Formula; System; Method; Remark; q_Bader(ads) [e]; Change in surface work function after adsorption [eV]; top harmonic vibrational frequency of the adsorbed species [cm^-1]
N(CH3)2 adsorbed on C-precovered Mo(321) with 7.2 C atoms per nm²; surface cell area 1.67 nm²; rev-vdW-DF2; the surface itself rearranges; -0.44; -0.37; 3029
Ru(PF3) adsorbed on Ru/Si-terminated CsCl-type RuSi(110) precovered with 14.4 Si per nm²; surface cell area 0.97 nm²; rev-vdW-DF2; an adsorbed state may be short-lived; -0.68; 0.43; 820